Calculated properties

rev-vdW-DF2 predicts that SnBiSbTe4 (space group R3m) has a cell length a of 4.402 Å, a unit cell dimension c of 41.71 Å, a mass per unit volume of 6.831 g/cm³, an average nearest-neighbor distance of 3.097 Å and an avg. interlayer spacing of 13.90 Å.